| crystal | system | theory | d_Zr–N (newly formed bond, final state) [Å] |
|---|---|---|---|
| β-Si3N4(0001) functionalized with 6.0 NH2 and 6.0 NH per square nanometer | reaction N-Zr(C5H5)(NH2)2* + NH3 → N-Zr(NH2)3* + CpH (co-reactant's ligand exchange; following N-H* + ZrCp(NMe2)3 → N-Zr(C5H5)(NMe2)2* + HNMe2 and then N-Zr(C5H5)(NMe2)2* + NH3 → N-Zr(C5H5)(NH2)(NMe2)* + HNMe2 and then N-Zr(C5H5)(NH2)(NMe2)* + NH3 → N-Zr(C5H5)(NH2)2* + HNMe2; the grafted Zr is bonded to one NH of the surface), slab area 1.50 nm² per cell | r2SCAN+rVV10 | 2.05 |